crystal; space group; system; theory; remark; result
(0001) beta-HfNCl surface; -; Cl termination above Hf; r2SCAN+rVV10; -; E_surf 0.13 J/m^2
K2NiF4-type Ba2ZrS4; -; self-trapped hole polaron; r2SCAN+rVV10; The perfect crystal gains by a distortion that a defect or a carrier set off in another calculation, so it is probably unstable at 0 K, and these numbers are for the undistorted form; "EST 0.03 eV; trap level above the valence band edge 0.90 eV; lattice distortion energy 0.77 eV; activation energy for hopping 0.03 eV"
(121) Mg2GeS4 surface; Pnma; S termination above 2 S; r2SCAN; -; E_surf 0.53 J/m^2
hexagonal LaBr3; P63/m; (10-10) surface, ending in Br over Br and La, from the bulk band edges; r2SCAN+rVV10; -; ionization potential 7.45 eV
(111) rock salt ScSb surface; -; half a layer of Sc termination above Sb; r2SCAN+rVV10; -; WF 2.76 eV
monoclinic ZrO2; P2_1/c; silicon atom occupying a zirconium lattice site neighboring a fluorine interstitial defect; HSE06; "Si_Zr–F_i(+1) can rearrange into a lower defect; Si_Zr–F_i can rearrange into a lower defect; the host may rearrange around Si_Zr–F_i(+1); the host may rearrange around Si_Zr–F_i(+2)"; "charge-state transition level (2+/+) referenced to the VBM 0.43 eV; charge-state transition level (2+/+) under the CBM 4.78 eV"
beta-Si3N4; P6_3/m; platinum atom occupying a silicon lattice site; DD-RSH-CAM; -; "charge-state transition level (2+/+) referenced to the VBM 0.27 eV; charge-state transition level (2+/+) under the CBM 6.65 eV; charge-state transition level (+/0) referenced to the VBM 1.38 eV; charge-state transition level (+/0) under the CBM 5.54 eV; charge-state transition level (0/−) referenced to the VBM 2.50 eV; charge-state transition level (0/−) under the CBM 4.41 eV"
Ti2Ni2AlBi; I-42d; carbon atom occupying a bismuth lattice site; r2SCAN with HSE06 band edges; further charges may be stable; "ZPL (e⁻ capture at q = 0) 0.44 eV; dFC (electron capture, initial charge state 0) 0.30 eV; ⟨ħω⟩ (e⁻ capture, initial q = 0) 20 meV; Huang–Rhys factor (lower bound) for electron capture in the 0 charge state 15.2; classical barrier for nonradiative electron capture in the 0 charge state 0.01 eV"